First-principles data

HISS run on O vacancy next to 2 substitutional La on 2 Hf sites near the amorphous SiO2/monoclinic HfO2(001) interface, at a depth of 0.2 Å in monoclinic HfO2 from interface 1 (remark: one site in one model; a metastable level in HSE06; the same calculation in HSE06 missed its lab check) finished: Et − EV (-1/-2, m-HfO2) = 4.03 eV
DFT-r2SCAN run on amorphous In-Ga oxide (In:Ga = 2:1), Ga atom (bonded to 4 O; 2.82 Å from the defect) at interstitial H (charge -1; as a hydroxyl; nearest metals In at 2.5 Å, In at 2.6 Å, In at 2.7 Å, Ga at 2.8 Å and Ga at 3.1 Å) (remark: such values missed their lab check; a learned potential made the glass; metals trap two of the electrons, and in HSE06 such forms are almost never as stable as charge +1; includes a lasting rearrangement of the glass; the sign means little, as η is near 1) finished: ⁷¹Ga quadrupolar coupling constant C_Q = 17.8 MHz, electric field gradient asymmetry parameter = 0.98
binary-encounter-Bethe (BEB) theory on G0W0 levels//ωB97X-D3(BJ) run on gaseous BF3(py), name: trifluoro(pyridine)boron (remark: not checked against measurements) finished: electron-impact total ionization cross section (TICS) at 100 eV = 16.9 Å², electron-impact total ionization cross section (TICS) at 200 eV = 14.4 Å², electron-impact total ionization cross section (TICS) at 500 eV = 8.99 Å², electron-impact total ionization cross section (TICS) at 1000 eV = 5.59 Å²
HSE06 on r2SCAN geometries run on amorphous In-Ga mixed oxide with a molar In-to-Ga ratio of 1:1, O atom (bonded to 3 Ga at 1.82 to 1.88 Å), pristine, quenched model 8 (remark: such values missed their lab check; a learned potential made the glass) finished: electric quadrupole coupling constant C_Q of the O-17 nucleus = 5.60 MHz